Calculated properties

Within DFT-PBE, the (110) surface of SnSeS (space group Imma) (10.8 Å film) is found to have a mean distance to the nearest neighbour of 2.596 Å, a distance between the film's outermost nuclei of 8.907 Å and a shortest distance between two atoms of 2.504 Å.

Within DFT-PBE, AuSrAs (space group P6$_{3}$/mmc) is found to have a volume of 25.4 Å³/atom.

A (100) slab of white tin (Sn) (17.3-Å-thick slab) was studied in WC, where its computed band gap equals 0.00 eV. In experiments on bulk Sn (I41/amd), the band gap is 0 eV (a metal, no gap).

Within DFT (LDA), $\mathrm{Sb_{S}}$ (site 2 of 2) in In$_{2}$SeS (space group Pm) (1 out of 8) (remark: doubtful: it includes the strain energy of another functional's geometry) is found to have a substitution energy of 1.94 eV.